With r2SCAN meta-GGA, we obtain for orthorhombic La3Co2Ge7 [Cmmm, No. 65] a plasma energy of 3.23 eV, a square root of the mean-square Fermi velocity of 3.84 ×10⁵ m/s, an electrical resistivity times electron MFP of 20.3 ×10⁻¹⁶ Ω m², a minimum plasma frequency of 2.01 eV, an ωp,max of 3.88 eV and a figure of merit ρλ along the optimal transport axis of 14.4 ×10⁻¹⁶ Ω m². Calculations on orthorhombic Ba6PdAu2 [Pnnm, No. 58] with r2SCAN meta-GGA yield a plasma energy of 1.69 eV, a square root of the mean-square Fermi velocity of 2.81 ×10⁵ m/s, an electrical resistivity times electron MFP of 51.9 ×10⁻¹⁶ Ω m², a minimum plasma frequency of 1.48 eV, an ωp,max of 1.84 eV and a figure of merit ρλ along the optimal transport axis of 45.1 ×10⁻¹⁶ Ω m². Calculations on ZrTaO4 [P21/c] with r2SCAN meta-GGA yield a plasma energy of 3.09 eV, a square root of the mean-square Fermi velocity of 3.00 ×10⁵ m/s, an electrical resistivity times electron MFP of 16.4 ×10⁻¹⁶ Ω m², a minimum plasma frequency of 2.70 eV, an ωp,max of 3.72 eV and a figure of merit ρλ along the optimal transport axis of 11.9 ×10⁻¹⁶ Ω m². With r2SCAN meta-GGA, we obtain for Ca2PdPt3 [R-3m] a plasma energy of 4.56 eV, a square root of the mean-square Fermi velocity of 4.77 ×10⁵ m/s, an electrical resistivity times electron MFP of 12.2 ×10⁻¹⁶ Ω m², a minimum plasma frequency of 4.20 eV, an ωp,max of 4.73 eV and a figure of merit ρλ along the optimal transport axis of 11.3 ×10⁻¹⁶ Ω m².